First-principles data

| crystal | symmetry | theory | relative total energy (Pmc21 phase taken as zero) [meV atom⁻¹] |
|---|---|---|---|
| ordered In₀.₅Al₀.₅N | I-42d, No. 122 | PET-MAD-S 1.6 (machine-learned potential) | -2.11 |
| ordered Cd₀.₅Zn₀.₅Se | P-4m2, No. 115 | DFT-PBEsol | 1.39 |